Calculated properties

- In2CS [R-3m]: DFT-r2SCAN computed Eg 0.00 eV
- NbWIr2 [Pmmm], neutral antisite iridium on the tungsten sublattice, 32-atom cell, from the pure elements: DFT-r2SCAN energy of formation -0.23 eV
- Rb2SSe2 [Cmc21]: DFT-HSE06 V/N 34.9 Å³/atom
- Sc2Mn3Al [R-3m], magnesium at the scandium position, 1 in 8: MS-PBEl average DOS within approximately ±0.4 eV of the Fermi level 0.827 states/eV per atom
- TiMo8 [I4/mmm], (110) surface, 13.3 Å film: r2SCAN+SOC surface energy γ 3.00 J/m²
- KLi2As [R-3m], sulfur at the arsenic position, 1 in 16: r2SCAN+D3(BJ)-ATM computed largest gap near EF 0.887 eV, computed HOMO-LUMO gap 0.000 eV
- In2Ga2P3As [Fmm2], neutral As interstitial, 32-atom cell, from the pure elements: DFT-PBEsol energy of formation 2.75 eV
- SiO2 [P212121], Li substituting for Si (site 1 of 2), 1 in 8: r2SCAN+D3(BJ) (remark: doubtful: it includes the strain energy of another functional's geometry) substitution energy 10.89 eV
- Mg4Rh3Cu [I4/mmm], (100) surface, 4.4 Å film: DFT-PBEsol WF 3.81 eV
- lithium niobate-type ZnGeO3: DFT-HSE06 computed largest gap near EF 3.682 eV, computed HOMO-LUMO gap 3.682 eV
- LaHCl2 [Cmcm]: r2SCAN+D3(BJ) effective mass of electrons 2.40 mₑ
- BiTeSeCl4 [P-1]: HSE06+D3 alloy formation enthalpy from the P-1 parent compounds BiTe2Cl4 and BiSe2Cl4 -22.49 meV per atom
- V5Ge [Cmmm]: MACE-MPA-0 (machine-learned potential) E_form -0.18 eV atom⁻¹
- (11-20) Ba2IrNiZn6 surface [R-3m], 6.6 Å film: r2SCAN+rVV10 WF 3.37 eV
- MgZn2Al3Sb3Te3 [Cm]: DFT-r2SCAN alloy formation enthalpy from the R3m parent compounds ZnAlSbTe and MgAlSbTe 1.914 meV per atom
- Ru3Pt5 [P4/mmm]: DFT-PBEsol elastic constant C33 438.6 GPa, elastic constant C44 153.7 GPa, ν (Hill average) 0.303, longitudinal sound velocity vl (polycrystalline) 5.167 km/s, transverse acoustic velocity vT in polycrystalline form 2.747 km/s, Debye temperature derived from elastic moduli 375.9 K